Al₄Ni₃Ru₂W (P4mm), under uniaxial strain of +1% in the [110] direction | PBEsol (remark: doubtful) | strain energy: 0.975 meV atom⁻¹
In₂Hf₂C (R3̄m), -1.5% equibiaxial strain in (0001) | PET-OMat-S (machine-learned potential) | strain energy: 6.609 meV atom⁻¹ | mean in-plane stress (negative in compression): -3.685 GPa
Sn₄Ge₂Se₃Te₃ (P2/m), +1% equibiaxial strain in (001) | PET-MAD-S 1.6 (machine-learned potential) | strain energy: 1.191 meV atom⁻¹ | mean in-plane stress (negative in compression): 0.665 GPa
PtCu3 (Pm-3m), +2% biaxial strain in the (110) plane, other dimensions held | PET-MAD-S 1.6 (machine-learned potential) | strain energy: 11.62 meV atom⁻¹ | mean in-plane stress (negative in compression): 6.987 GPa
Hg₂Mg₂Sr (I4/mmm), +1.6% equibiaxial strain in (100) | MACE-MPA-0 (machine-learned potential) | strain energy: 0.557 meV atom⁻¹ | mean in-plane stress (negative in compression): 0.186 GPa
Ni₅Rh₄Ru (P3m1), +2.25% biaxial strain in (0001), no Poisson relaxation | r2SCAN (remark: doubtful) | strain energy: 20.36 meV atom⁻¹
BaSiP2O8 (C2/m), -2.4% biaxial strain in the (001) plane | PBEsol (remark: doubtful: two programs disagree under PBEsol) | strain energy: 12.88 meV atom⁻¹
C₁₄H₁₂Cl₆Si₂ (P1̄), +1% equibiaxial strain in (001) | rVV10 | strain energy: -0.059 meV atom⁻¹ | mean in-plane stress (negative in compression): 0.171 GPa
TiNiGe (P-62m), -1.6% biaxial strain in the (10-10) plane | PET-MAD-S 1.6 (machine-learned potential) | strain energy: 5.745 meV atom⁻¹ | mean in-plane stress (negative in compression): -4.391 GPa
MoCrCN (P3m1), +1% equibiaxial strain in (0001) | SevenNet-l3i5 (machine-learned potential) | strain energy: 3.662 meV atom⁻¹ | mean in-plane stress (negative in compression): 5.929 GPa
SrB₂PbO₆ (R3̄), +3% biaxial strain in (0001), no Poisson relaxation | r2SCAN | strain energy: 18.09 meV atom⁻¹ | mean in-plane stress (negative in compression): 7.525 GPa
silicon dioxide (Cc), [010]–[001] shear strain: +4.5% | PBEsol | strain energy: 2.342 meV atom⁻¹ | shear component of the stress tensor: 1.076 GPa